Simulation summary

Compound & System & Theory & Remark & Result \\
\hline
PH3 adsorbed on Si-terminated hexagonal MoSi2(10-11) & - & optB88-vdW//rev-vdW-DF2 & the same calculation in rev-vdW-DF2 missed its lab check & adsorption energy, with more negative values meaning stronger binding -0.95 eV \\
Ru(CH2CHCH2)2(cod) adsorbed on Ru(0001) precovered with 7.5 NH per nm² & 1.59 nm² cell, cod: 1,5-cyclooctadiene & rev-vdW-DF2 & this method missed its lab check on clean surfaces; the layer has a lower arrangement that the search missed & adsorption energy, with more negative values meaning stronger binding -0.81 eV \\
Si$_3$H$_8$ adsorbed on the Co/Si-terminated (100) surface of CoSi at an acetylacetonate precoverage of 2.6 nm⁻² & 1.56 nm² cell, acac: acetylacetonate & r2SCAN+rVV10//rev-vdW-DF2 & the same calculation in rev-vdW-DF2 missed its lab check on clean surfaces; an adsorbate has partly split; it may split as it lands; the slab's lower magnetic state isn't used & adsorption energy, with more negative values meaning stronger binding -1.93 eV \\
SiH$_3$CH$_3$ adsorbed on (112)-oriented, Si-terminated tetragonal WSi$_2$ after prior adsorption of 16.9 F atoms/nm² & 1.24 nm² cell & optB88-vdW//rev-vdW-DF2 & the same calculation in rev-vdW-DF2 missed its lab check on clean surfaces; the surface itself rearranges; the layer rearranges into a lower form than its reference; the layer has a lower arrangement that the search missed; may include a further rebuilding of the surface & adsorption energy, with more negative values meaning stronger binding -0.43 eV; adsorption energy difference from the bare surface (positive if weaker) -0.05 eV \\
H$_2$O on CH$_2$CHCHCH$_2$-precovered Mo(110) (1.8 CH$_2$CHCHCH$_2$/nm²) & 1.12 nm² cell & r2SCAN+rVV10//rev-vdW-DF2 & the same calculation in rev-vdW-DF2 missed its lab check on clean surfaces; the layer has a lower arrangement that the search missed & adsorption energy, with more negative values meaning stronger binding -0.73 eV; adsorption energy difference from the bare surface (positive if weaker) 0.07 eV \\
O$_3$ on Me-amd-precovered Ir(111) (2.5 Me-amd/nm²) & 1.61 nm² cell, Me-amd: N,N'-dimethylacetamidinate & r2SCAN+rVV10//rev-vdW-DF2 & the same calculation in rev-vdW-DF2 missed its lab check on clean surfaces; includes a transfer of charge that depends on the cell, and is probably overstated; an adsorbed state may be short-lived; only a state on top of the layer, and a chemisorbed one may have been missed; it may split as it lands & adsorption energy, with more negative values meaning stronger binding -1.30 eV \\
aniline adsorbed on clean IrO$_2$(110) & coverage 0.83 per nm², intact & rev-vdW-DF2 & the same calculation in r2SCAN+rVV10 missed its lab check; the thin slab distorts & E$_{ad}$ (negative values indicate attraction to the surface) -3.27 eV \\
RhF6 adsorbed on Rh(111) precovered with 9.9 H per nm² & 1.01 nm² cell & optB88-vdW//rev-vdW-DF2 & the same calculation in rev-vdW-DF2 missed its lab check on clean surfaces & adsorption energy, with more negative values meaning stronger binding -4.16 eV; adsorption energy difference from the bare surface (positive if weaker) 0.14 eV \\
CF$_4$ on fluorinated rutile TiO$_2$(110) (5.2 terminal F and 5.2 bridging F per nm²) & coverage 0.87 per nm², intact & ωB97M-V//r2SCAN+rVV10 & not checked against measurements; depends on the slab's thickness; the surface is metastable, as it has a lower form & E$_{ad}$ (negative values indicate attraction to the surface) -0.21 eV \\
Hf(NEtMe)4 adsorbed on bare Si0.5Ge0.5(100), with buckled dimers (p(2×2)) & coverage 0.41 per nm², intact & HSE06-D3//r2SCAN+rVV10 & the same calculation in r2SCAN+rVV10 missed its lab check; one random arrangement of the alloy & E$_{ad}$ (negative values indicate attraction to the surface) -3.96 eV \\
Zr(NMe2)4 adsorbed on amorphous HfO2 with 6.7 F per nm² & coverage 0.84 per nm², intact & r2SCAN+rVV10 & not checked against measurements; one small patch, and a learned potential made the glass; the surface is metastable, as it has a lower form & E$_{ad}$ (negative values indicate attraction to the surface) -3.00 eV \\
atomic F adsorbed on Si-terminated TaSi2(10-12) precovered with 3.9 Cl per nm² & 1.53 nm² cell & optB88-vdW//rev-vdW-DF2 & the same calculation in rev-vdW-DF2 missed its lab check on clean surfaces & adsorption energy, with more negative values meaning stronger binding -5.28 eV; adsorption energy difference from the bare surface (positive if weaker) -0.19 eV \\
adsorbed Br atom on the Al-terminated Al$_3$Ta(110) surface precovered with 9.3 C atoms/nm² & 1.4 nm² cell & r2SCAN+rVV10//rev-vdW-DF2 & the same calculation in rev-vdW-DF2 missed its lab check on clean surfaces; the surface itself rearranges; the layer has a lower arrangement that the search missed; the search may have missed a lower arrangement of the layer; may include a further rebuilding of the surface & adsorption energy, with more negative values meaning stronger binding -4.54 eV \\
CO adsorption on Si(100)-2×1 with a single Br on each atom of every dimer & coverage 0.85 per nm², intact & ωB97M-V//r2SCAN+rVV10 & not checked against measurements & E$_{ad}$ (negative values indicate attraction to the surface) -0.12 eV \\
MoO$_2$Cl$_2$ adsorption complex on an isolated two-dimensional MoSe$_2$ single layer & coverage 0.66 per nm², intact & ωB97M-V//r2SCAN+rVV10 & not checked against measurements & E$_{ad}$ (negative values indicate attraction to the surface) -0.50 eV \\
AlH3(N(CH3)3) adsorbed on Al-terminated RuAl(100) precovered with 13.0 F per nm² & 1.07 nm² cell & rev-vdW-DF2 & this method missed its lab check on clean surfaces; the layer rearranges into a higher form than its reference, and a lower one may exist; an adsorbed state may be short-lived & adsorption energy, with more negative values meaning stronger binding -2.15 eV; adsorption energy difference from the bare surface (positive if weaker) -0.04 eV \\
SiH3(NMe2) adsorbed on fluorinated wurtzite ZnO(0001), with 5.6 bridging F per nm² & coverage 0.92 per nm², intact & HSE06-D3//r2SCAN+rVV10 & not checked against measurements; the slab has an unscreened polarization field; a bond of the surface opens & E$_{ad}$ (negative values indicate attraction to the surface) -1.70 eV \\
H$_2$* on Al/Ni-terminated NiAl(110) precovered with 14.9 H*/nm² & 0.94 nm² cell & RPBE//rev-vdW-DF2 & the same calculation in rev-vdW-DF2 missed its lab check on clean surfaces & adsorption energy, with more negative values meaning stronger binding -0.04 eV; adsorption energy difference from the bare surface (positive if weaker) -0.05 eV \\
SiH2(NEt2)2 adsorbed on α-cristobalite SiO2(101) with 4.9 F per nm² & coverage 0.61 per nm², intact & HSE06-D3//r2SCAN+rVV10 & not checked against measurements & E$_{ad}$ (negative values indicate attraction to the surface) -0.67 eV \\
CH$_2$CHCHCH$_2$* on Hf/N-terminated HfN(100) & - & optB88-vdW//rev-vdW-DF2 & the same calculation in rev-vdW-DF2 missed its lab check & adsorption energy, with more negative values meaning stronger binding -2.56 eV; formation energy w.r.t. CH$_4$(g) + H$_2$(g) 2.14 eV \\
AlCl₃ adsorbed on the Br-precovered (7.7 nm⁻²), Al/Sc-terminated Al₃Sc(111) surface & supercell area of 1.16 nm² & rev-vdW-DF2 & this method missed its lab check on clean surfaces & adsorption energy, with more negative values meaning stronger binding -0.61 eV \\
dicobalt hexacarbonyl tert-butylacetylene adsorbed on bare β-Si3N4(0001) & coverage 0.67 per nm², intact & ωB97M-V//r2SCAN+rVV10 & not checked against measurements; partly dissociated, with a bond stretched by over 18%; the surface is metastable, as it has a lower form; at best metastable, as a reacted form is lower in r2SCAN+rVV10; a bond of the surface opens & E$_{ad}$ (negative values indicate attraction to the surface) -7.82 eV \\
H2 adsorbed on Si-terminated IrSi(011) (axes b < a < c) precovered with 12.7 H per nm² & 1.57 nm² cell & RPBE//rev-vdW-DF2 & the same calculation in rev-vdW-DF2 missed its lab check on clean surfaces & adsorption energy, with more negative values meaning stronger binding 0.03 eV; adsorption energy difference from the bare surface (positive if weaker) 0.01 eV \\
NH$_2$(ads) on clean Re(0001) & coverage 0.95 per nm², intact & RPBE & the same calculation in r2SCAN+rVV10 missed its lab check & E$_{ad}$ (negative values indicate attraction to the surface) -2.75 eV \\
Ni(dmap)2 adsorbed on Ni/Si-terminated NiSi(111) precovered with 5.2 Cl per nm² & 1.54 nm² cell, dmap: 1-dimethylamino-2-propoxide & r2SCAN+rVV10//rev-vdW-DF2 & the same calculation in rev-vdW-DF2 missed its lab check on clean surfaces; the layer rearranges into a higher form than its reference, and a lower one may exist; the search may have missed a lower arrangement of the layer & adsorption energy, with more negative values meaning stronger binding -2.92 eV \\
MoCl$_5$ on 4H-polytype SiC(0001) whose top Si atoms each carry one H & coverage 1.02 per nm², intact & r2SCAN+rVV10 & not checked against measurements; the gap nearly closes, so it's sensitive to the cell and method & E$_{ad}$ (negative values indicate attraction to the surface) -0.37 eV \\
HfCp(NMe2)3 adsorbed on hydroxylated β-Ga2O3(010), with 5.8 terminal OH and 5.8 bridging OH per nm² & coverage 0.73 per nm², intact & ωB97M-V//r2SCAN+rVV10 & not checked against measurements; at best metastable, as a reacted form is lower in r2SCAN+rVV10 & E$_{ad}$ (negative values indicate attraction to the surface) -1.26 eV \\
MeOH adsorbed on bare tetragonal W2N(001), of the β-Mo2N type & coverage 0.68 per nm², intact & rev-vdW-DF2 & the same calculation in r2SCAN+rVV10 missed its lab check; the surface is metastable, as it has a lower form & E$_{ad}$ (negative values indicate attraction to the surface) -1.12 eV \\
atomic N adsorbed on bare Ag(111) & coverage 0.87 per nm² & vdW-DF2 & the same calculation in r2SCAN+rVV10 missed its lab check & E$_{ad}$ (negative values indicate attraction to the surface) -2.03 eV; binding energy relative to ½ N$_2$ (negative = more stable than ½ N$_2$) 3.09 eV \\
cyclo[C(CH3)CH2CH2CH2CH] adsorbed on Si-terminated HfSi(210) (axes b < c < a) & - & rev-vdW-DF2 & this method missed its lab check & adsorption energy, with more negative values meaning stronger binding -0.93 eV; formation energy w.r.t. CH$_4$(g) + H$_2$(g) 4.31 eV \\
HBr adsorbed on the hydroxylated monoclinic ZrO$_2$ (001) surface (7.5 bridging OH/nm²) & coverage 0.93 per nm², intact & rev-vdW-DF2//r2SCAN+rVV10 & not checked against measurements; at best metastable, as a reacted form is lower in r2SCAN+rVV10 & E$_{ad}$ (negative values indicate attraction to the surface) -0.35 eV \\
ZrCl4 adsorbed on fluorinated α-Al2O3(0001), with 5.1 terminal F and 5.1 bridging F per nm² & coverage 0.73 per nm², intact & rev-vdW-DF2//r2SCAN+rVV10 & not checked against measurements & E$_{ad}$ (negative values indicate attraction to the surface) -0.93 eV \\